Computed values

Q: What does r2SCAN + a Boltzmann size-effect model give for Pd₂In [Pnma] (J ∥ [1-10] on (111), single crystal, Fuchs-Sondheimer-type diffuse surfaces with p = 0) (remark: not checked against measurements; its bulk resistivity comes from a calculation that missed its lab check)?
A: The thin-film resistivity at 295 K (5 nm thick) is 38.9 μΩ cm, the thin-film resistivity at 295 K (10 nm thick) is 28.9 μΩ cm and the thin-film resistivity at 295 K (20 nm thick) is 23.4 μΩ cm.

Task: estimate the r2SCAN + a Boltzmann size-effect model result for HfAu₃ [Pmmn] ((011) surface on top, [100] current flow, single-crystal, purely diffuse surfaces, a the shorter of the a and b axes) (remark: not checked against measurements; its bulk resistivity comes from a calculation that missed its lab check).
Answer: thin-film resistivity at 295 K (5 nm thick) 41.1 μΩ cm, thin-film resistivity at 295 K (10 nm thick) 30.8 μΩ cm and thin-film resistivity at 295 K (20 nm thick) 25.9 μΩ cm